monoclinic Al1 B4 Na3 O9 (P21/m, no. 11) by r2SCAN => distance to the next valence band 0.06 eV
monoclinic C7H9FO2 (C2/c, no. 15) by r2SCAN+rVV10 shifted to the HSE06 gap => refractive index at 589 nm (at 29° from c) 1.52, refractive index at 589 nm (along b) 1.73, refractive index at 589 nm (at 29° from a) 2.20
monoclinic Cs1 Eu1 O8 W2 (C2/c, no. 15) by r2SCAN => volume 14.1 Å³ per atom
Ni2Rh (Cmcm) by r2SCAN => field gradient Vzz (Rh) 1.29 ×10²¹ V/m², field gradient's asymmetry (Rh) 0.07